Crystal & Space group & Case & Functional & Result \\
\hline
Sc2Si9B36C & Cm, No. 8 & (20-1) facet, terminated by Si3B3C over Si and, on the other side, terminated by 2 Sc over Si & DFT-r2SCAN & mean surface energy 2.26 J/m²; mean tensile surface stress averaged over directions -0.6 N/m \\
ordered Hg0.5Zn0.5Se & I-42d, No. 122 & V_Se, in the growth that favours it most & r2SCAN+rVV10 with HSE06 band edges & formation energy with Fermi level in mid gap 1.46 eV \\
orthorhombic WO3 & Pbcn, No. 60 & N_O, site 8d at 0.22 0.49 0.01 & r2SCAN with HSE06 band edges & unpaired electrons (charge +1) 2; unpaired electrons (charge -1) 0.00 \\
intermetallic SrNi2Rh3 & P6/mmm, No. 191 & (0001) facet, terminated by SrNi2 over 3 Rh & DFT-r2SCAN & work function 3.48 eV \\